Computed values

With ωB97X-D3(BJ), we obtain for gaseous In(O2CH)3⁺ (doublet, rearranged, cation of: tris(formato)indium) a shortest In–O interatomic distance of 2.128 Å. Calculations on gaseous In(OMe)3⁻ (doublet, anion of: trimethoxoindium) with ωB97X-D3(BJ) yield a center-to-ligand d_min(In–O) of 2.069 Å, a longest center-to-ligand In–O distance of 2.081 Å, a smallest O–In–O bond angle of 102 ° and a widest O–In–O angle of 106 °. Calculations on gaseous In(OH)3⁺ (doublet, cation of: trihydroxoindium) with ωB97X-D3(BJ) yield a center-to-ligand d_min(In–O) of 1.900 Å, a longest center-to-ligand In–O distance of 2.314 Å, a smallest O–In–O bond angle of 90 ° and a widest O–In–O angle of 177 °. Calculations on gaseous [In(OSiMe3)3]2 with PBE0-D3(BJ) yield a r_min(In–O), centre to ligand of 1.970 Å, a longest center-to-ligand In-O distance of 2.113 Å, an intrinsic atomic orbital partial charge on the central indium of 1.32 e, a QTAIM atomic charge q(In) at the central atom of 1.95 e and a central atom–central atom distance of 3.228 Å. With PBE0-D3(BJ), we obtain for gaseous In(mmp) (mmp: 1-methoxy-2-methyl-2-propoxo) a r_min(In–O), centre to ligand of 2.062 Å, a longest center-to-ligand In-O distance of 2.626 Å, an intrinsic atomic orbital partial charge on the central indium of 0.47 e and a QTAIM atomic charge q(In) at the central atom of 0.71 e.